First-principles data

With HSE06 on r2SCAN geometries, we obtain for BAs (F-43m) with Be on 6.25% of the B sites (2.3×10²¹ cm⁻³) (periodic array of neutral dopants, at the undoped r2SCAN lattice, no spin-orbit coupling) (remark: not checked against measurements) a hole Fermi energy Ev − EF of the undoped host at equal hole density in the rigid-band approximation of 0.592 eV and a g(EF) of the undoped host in the rigid-band model at equal hole concentration of 6.4e+21 per eV per cm³.

With LAK on r2SCAN geometries, we obtain for InSb (F-43m) with Cd on 3.12% of the In sites (4.5×10²⁰ cm⁻³) (periodic array of neutral dopants, at the undoped r2SCAN+rVV10 lattice, no spin-orbit coupling) (remark: not checked against measurements) a valence band maximum relative to the Fermi level in the undoped crystal with the same hole density and a uniform neutralising background of 0.198 eV.

Calculations on 2H-WSe2 (P63/mmc) with V on 12.5% of the W sites (2.0×10²¹ cm⁻³) (bulk layered crystal, periodic array of neutral dopants, at the undoped r2SCAN+rVV10 lattice, no spin-orbit coupling) with LAK on r2SCAN+rVV10 geometries (remark: not checked against measurements; the sampled k-points may miss some valleys) yield a valence band maximum relative to the Fermi level in the undoped crystal with the same hole density and a uniform neutralising background of 0.478 eV.

With TASK on r2SCAN geometries, we obtain for AlSb (F-43m) with Ge on 6.25% of the Sb sites (1.1×10²¹ cm⁻³) (periodic array of neutral dopants, at the undoped r2SCAN+rVV10 lattice, no spin-orbit coupling) (remark: not checked against measurements) a height of the valence-band maximum (VBM) above the Fermi energy of 0.272 eV and a distance of the Fermi level below the bottom of the conduction band of 2.297 eV.

With HSE06 on r2SCAN geometries, we obtain for Si-substituted InSb (F-43m, 6.25% Si occupancy on the Sb site, 9.0×10²⁰ cm⁻³) (periodic dopant array, charge state q = 0, cell fixed to the undoped r2SCAN+rVV10 lattice, no SOC) (remark: not checked against measurements) a hole Fermi energy Ev − EF of the undoped host at equal hole density in the rigid-band approximation of 0.313 eV and a g(EF) of the undoped host in the rigid-band model at equal hole concentration of 4.7e+21 per eV per cm³.

With LAK on r2SCAN geometries, we obtain for P-substituted CdTe (F-43m, 3.12% P occupancy on the Te site, 4.5×10²⁰ cm⁻³) (periodic dopant array, charge state q = 0, cell fixed to the undoped r2SCAN+rVV10 lattice, no SOC) (remark: not checked against measurements) a hole Fermi energy Ev − EF of the undoped host at equal hole density in the rigid-band approximation of 0.126 eV and a g(EF) of the undoped host in the rigid-band model at equal hole concentration of 5.5e+21 per eV per cm³.

With DFT-r2SCAN, we obtain for AlSb (F-43m) with Cd on 6.25% of the Al sites (1.1×10²¹ cm⁻³) (periodic array of neutral dopants, at the undoped r2SCAN+rVV10 lattice, no spin-orbit coupling) (remark: not checked against measurements) a height of the valence-band maximum (VBM) above the Fermi energy of 0.238 eV and a distance of the Fermi level below the bottom of the conduction band of 1.638 eV.

Calculations on Zn-substituted InAlP2 (P-4m2, 6.25% of In atoms replaced, dopant density 6.8×10²⁰ cm⁻³) (ordered alloy, neutral dopants in a periodic supercell, undoped r2SCAN lattice parameters, without SOC) with LAK on r2SCAN geometries (remark: not checked against measurements) yield a height of the valence-band maximum (VBM) above the Fermi energy of 0.191 eV and a distance of the Fermi level below the bottom of the conduction band of 2.503 eV.